Hf on Si's site near the interface of pseudomorphic Si0.75Ge0.25 on Si(001) (d = 2.1 Å from interface 1 into Si₀.₇₅Ge₀.₂₅, NN: 4 Si) was studied in TASK (remark: one site in one model; shallow levels aren't counted), where its stable charge across the gap of Si0.75Ge0.25 equals 0.00 e.